## Ti2C (space group Fd-3m)
r2SCAN results
DOS within ~0.4 eV of EF: 0.486 states/eV per atom

## C3GeSi3Sn (space group P3m1), P = 1 GPa
rev-vdW-DF2 results
DOS within ~0.4 eV of EF: 0.153 states/eV per atom

## Ag3Pt (space group Pm-3m)
PBEsol results
DOS within ~0.4 eV of EF: 0.341 states/eV per atom

## TaNb3Co12 (space group Pmm2), -2.4% uniaxial strain along [010]
PBEsol results
DOS within ~0.4 eV of EF: 1.070 states/eV per atom
E(ε) − E(0): 8.047 meV atom⁻¹
uniaxial stress (tension positive): -9.431 GPa

## C2N2NbTa7 (space group Pm)
r2SCAN results
DOS within ~0.4 eV of EF: 0.365 states/eV per atom

## Mo2N3W (space group P-3m1)
PBE results
DOS within ~0.4 eV of EF: 0.476 states/eV per atom

## Co3NiSi8 (space group C2/m), +0.5% isotropic strain within the (001) plane
PBE results
DOS within ~0.4 eV of EF: 0.267 states/eV per atom
E(ε) − E(0): 0.537 meV atom⁻¹
average in-plane stress (tensile positive): 1.288 GPa

## L12 Fe3Pd (space group Pm-3m), spins ferromagnetic
PBEsol results
DOS within ~0.4 eV of EF: 1.112 states/eV per atom
spin polarization ratio near the Fermi energy: -52.04 %
highest spin moment of any atom: 2.661 μ_B